Q: What does DFT-PBEsol give for cubic ordered Mo₀.₅W₀.₅Co₂ in F-43m, cubic?
A: The E_form is -0.02 eV per atom.